Computed values

* polar orthorhombic Hf0.5Zr0.5O2 (space group Pca2₁), in-plane cell vectors of the polar phase's (011) plane scaled by +1% biaxial strain, own orientation of lowest energy, one special quasi-random Hf16Zr16O64 cell: r2SCAN+rVV10 mean qB(Hf) 2.73 e, mean qB(Zr) 2.69 e, mean qB(O) -1.36 e
* non-polar orthorhombic (Pbcn) HfO2 with Se on 1.56% of the anion sites, σ = 0, Hf32O63Se supercell: r2SCAN+rVV10 mean qB(Hf) 2.73 e, mean qB(O) -1.37 e, mean qB(Se) -1.10 e
* Cr-doped tetragonal (P42/nmc) HfO2 with Cr on 12.5% of cation sites and compensating vacancies on 3.12% of O sites, unstressed, disorder represented by a single Hf28Cr4O62 quasirandom cell: r2SCAN+rVV10 (remark: the tetragonal cell is distorted, and is tetragonal only on average) mean qB(Hf) 2.73 e